{"compound": "InTa3N6", "space_group": "Pna21", "method": "r2SCAN", "mean atomic volume [Å3/atom]": 12.4}
{"compound": "orthorhombic Nb2RuO5", "space_group": "No. 63", "method": "r2SCAN", "mean atomic volume [Å3/atom]": 12.2}